DFT (PBE) gives TiNbRu2 in P4/mmm (+1% biaxial strain in the (001) plane) a volume per atom of 15 Å³ per atom.

r2SCAN meta-GGA predicts that ScCu2 in P6/mmm (at 3 GPa) has a density of states within about 0.2 eV of the Fermi energy of 0.678 states/eV per atom and an avg. Fermi velocity vF of 4.681 10⁵ m/s.